Sr₂AuC [Cmcm] was studied in LDA, where its DOS near EF (about ±0.2 eV) equals 0.730 states/eV per atom.